formula, symmetry, case, method, remark, computed band gap in the photodiode [eV]
Al2MoO6, P4_2/mnm, "wavelength: 193, thickness: 2000, diameter: 80, bias: 5, gap: HSE06, bands: hse06", "HSE06, with r2SCAN's spin-orbit correction", -, 2.21
Ca2CdSb2, Pnma, -, "HSE06, with r2SCAN's spin-orbit correction", -, 0.45
Ruddlesden-Popper Ba2ZrO4, I4/mmm, "wavelength: 193, thickness: 2000, diameter: 50, bias: 3, gap: HSE06, bands: semilocal, electron mobility: 16", "HSE06, with r2SCAN's spin-orbit correction", with an input set by hand, 4.60
NbS2Cl2, C2/m, -, "HSE06, with r2SCAN's spin-orbit correction", -, 2.40
beta-silver metavanadate, Cm, -, "HSE06, with r2SCAN's spin-orbit correction", relaxed again to an a axis 11% shorter than its try's, 3.33
monocalcium aluminate (CaAl2O4), Fd-3m, -, "HSE06, without spin-orbit coupling", -, 5.95
ilmenite-type CuVO3, R-3, -, "HSE06, without spin-orbit coupling", -, 1.43
K2SnAs2S6, P-3, -, "HSE06, with r2SCAN's spin-orbit correction", -, 1.93